Ti(CH<sub>3</sub>)Cl<sub>3</sub>* + SiCl<sub>3</sub>* → Ti(CH<sub>3</sub>)Cl<sub>2</sub>* + SiCl<sub>4</sub>* on the Si-terminated C49-TiSi<sub>2</sub>(021) surface, Miller indices referred to axes a < c < b by RPBE//rev-vdW-DF2 (remark: an adsorbed state has a lower form, perhaps behind a barrier; the path may rise further; only an estimate, as no saddle converged; further bonds break past the saddle) => E<sub>act</sub> vs. separately adsorbed reactants 0.47 eV
reaction CH<sub>2</sub>CCH* + O* → CHCCH* + OH* on the Rh(100) surface by RPBE//rev-vdW-DF2 => E<sub>act</sub> vs. separately adsorbed reactants 1.06 eV
MoF<sub>5</sub>(a) + H(a) → MoF<sub>4</sub>(a) + HF(a) on Mo<sub>5</sub>Si<sub>3</sub>(110) (Si-terminated) by RPBE//rev-vdW-DF2 (remark: a much lower path may exist) => E<sub>act</sub> vs. separately adsorbed reactants 2.31 eV
the reaction Ru(C2H5)Cp(CO)2* + O* → Ru(cyclo[CCHCHCHCH])(C2H5)(CO)2* + OH* on Ru(0001) precovered with 7.5 O per nm², 1.59 nm² cell by RPBE//rev-vdW-DF2 (remark: an adsorbed state may be short-lived) => E<sub>act</sub> vs. separately adsorbed reactants 1.09 eV
reaction of adsorbed cyclo[C(CH<sub>2</sub>CH<sub>2</sub>)CHCHCHCH] with adsorbed O to adsorbed cyclo[C(CH<sub>2</sub>CH)CHCHCHCH] and OH on Ir(100) by r2SCAN+rVV10//rev-vdW-DF2 (remark: the same calculation in rev-vdW-DF2 missed its lab check; a lower minimum lies just before the saddle) => E<sub>act</sub> vs. separately adsorbed reactants 0.64 eV
the reaction MoO2(acac)2* + O* → MoO2(CH3C(O)CC(CH3)O)(acac)* + OH* on Mo(110) precovered with 4.6 O per nm², 1.75 nm² cell, acac: acetylacetonate by r2SCAN+rVV10//rev-vdW-DF2 (remark: the same calculation in rev-vdW-DF2 missed its lab check on clean surfaces' barriers) => E<sub>act</sub> vs. separately adsorbed reactants 1.35 eV
reaction HfF<sub>4</sub>* + H* → HfF<sub>3</sub>* + HF* on the Hf/N-terminated HfN(100) surface by optB88-vdW//rev-vdW-DF2 (remark: the same calculation in rev-vdW-DF2 missed its lab check; a lower path, on which other bonds change too, may exist; freeing the products takes more than this barrier; a lower minimum lies just before the saddle; only an estimate, as no saddle converged; a reactant or product has no intact minimum) => E<sub>act</sub> vs. separately adsorbed reactants 2.84 eV
Al(N(CH<sub>3</sub>)<sub>2</sub>)3(ads) + CuCl(ads) → Al(N(CH<sub>3</sub>)<sub>2</sub>)3Cl(ads) + Cu(ads) on θ-CuAl<sub>2</sub>(101) with mixed Al/Cu termination by RPBE//rev-vdW-DF2 (remark: the surface itself rearranges) => E<sub>act</sub> vs. separately adsorbed reactants 1.26 eV
the reaction Al(N(CH3)2)* + H* → Al* + HN(CH3)2* on Al-terminated D023-ZrAl3(110) by rev-vdW-DF2 (remark: this method missed its lab check; the saddle is only one stage's, and another may be higher; DFT didn't follow the whole path) => E<sub>act</sub> vs. separately adsorbed reactants 1.65 eV
reaction AlI* + H* → Al* + HI* on Al/Cu-terminated η2-CuAl(001) (axes b < c < a) by r2SCAN+rVV10//rev-vdW-DF2 (remark: the same calculation in rev-vdW-DF2 missed its lab check; the path's real top is probably higher; probably too high; only an estimate, as no saddle converged) => E<sub>act</sub> vs. separately adsorbed reactants 1.73 eV